PBEsol run on copper (Cu) [#225], randomly distributed substitutional Br on Cu sites, 5.8 for every 100 atomic sites of the perfect crystal finished: RMS atomic displacement from lattice sites = 0.18 Å, peak principal strain w.r.t. the perfect crystal of equal volume, any cell, error up to 2 percentage points = 0.9 %
PBEsol run on molybdenum (Mo) [#229], randomly distributed substitutional Cr on Mo sites, 25.0 defects per 100 lattice sites, initialized ferromagnetically (remark: from only two cells) finished: RMS atomic displacement from lattice sites = 0.06 Å, peak principal strain w.r.t. the perfect crystal of equal volume, any cell, error up to 2 percentage points = 0.1 %